Calculated properties

compound  system  method  remark  soft TO mode frequency for E ∥ a [cm-1]  soft TO mode frequency for E ∥ b [cm-1]  wavenumber of the soft transverse optical phonon polarised along c [cm-1]  soft-mode dielectric strength normalised to the sum over all polar phonons (E ∥ a)  fractional soft-mode contribution to ε_ion along b  relative contribution of the soft mode to the lattice dielectric constant along c
BaTiO3 (perovskite)  (001) film clamped to the lattice of SrRuO3, space group P4mm, pseudocubic axes a ≤ b  r2SCAN+rVV10  this method missed its lab check; the cell is polar, so this may be a frozen ferroelectric's response; r2SCAN+rVV10 missed a lab check of how strain shifts anatase's soft mode  127  127  175  0.97  0.97  0.43
rutile-type TiO2–HfO2 superlattice with (100) interfaces  1 and 1 cation planes in turn, stress-free, space group Cmm2, the ideal rutile cell's axes  r2SCAN+rVV10  this method missed its lab check; the cell is polar, so this may be a frozen ferroelectric's response; undoped rutile TiO2 comes out much too soft  195  195  299  0.39  0.39  0.95
layered Ruddlesden-Popper perovskite Ca3Ti2O7  (001) film at +2% biaxial strain, space group Cmc21, the ideal Ruddlesden-Popper cell's axes a ≤ b  r2SCAN+rVV10  this method missed its lab check; the cell is polar, so this may be a frozen ferroelectric's response; r2SCAN+rVV10 missed a lab check of how strain shifts anatase's soft mode  127  127  211  0.13  0.13  0.16
rutile-type TiO2 with 1 Hf substituted for Ti per 16 formula units  stress-free, space group Fmmm, the ideal rutile cell's axes a ≤ b  LDA  the same calculation in r2SCAN+rVV10 missed its lab check; functionals disagree on whether it's polar; undoped rutile TiO2 comes out much too soft  54  54  58  0.16  0.16  0.52